Calculated properties

formula; symmetry; case; method; remark; calculated band-gap energy [eV]
La₂InTe; No. 63; -; DFT-HSE06; -; 0.00
FrFeF₆; No. 166; -; DFT-HSE06; doubtful: two programs disagree under PBEsol; 4.12
Au₂CuSn; No. 160; (101̄0) biaxial strain, ε = -0.5%; vdW-DF-cx; -; 0.00
Zr2N2O; C2/m; -; DFT-HSE06; -; 3.29